First-principles data

Task: estimate the r2SCAN result for WRe2Os2C in P-6m2.
Answer: net magnetic moment μ 0.0 μB per atom

Q: What does r2SCAN+rVV10 give for BiGaO2(CO3) in Cmcm?
A: The net magnetic moment μ is 0.0 μB per atom.

Task: estimate the PBEsol result for scheelite-type HoVO4 (remark: 4f moments left out).
Answer: net magnetic moment μ 0.0 μB per atom

Q: What does r2SCAN+U give for MgCoPdO3 in C2/m?
A: The net magnetic moment μ is 0.0 μB per atom.